* amorphous BeO on InAs: r2SCAN with hybrid band edges (remark: a learned potential made the glass; this method failed its lab check) electron barrier 4.703 eV, hole barrier 3.396 eV
* amorphous Y0.7La0.3O0.91N0.39 on GaN: r2SCAN with hybrid band edges (remark: a learned potential made the glass; this method failed a lab check: barrier for electrons) electron barrier 0.679 eV
* Nb$_3$Pb/diamond(110) interface: r2SCAN with HSE06 band edges (remark: this method failed its lab check) electron barrier 4.29 eV, hole barrier 1.01 eV
* Au$_3$Zn/GaN(0001) interface: r2SCAN with HSE06 band edges (remark: this method failed its lab check) electron barrier 0.91 eV, hole barrier 2.24 eV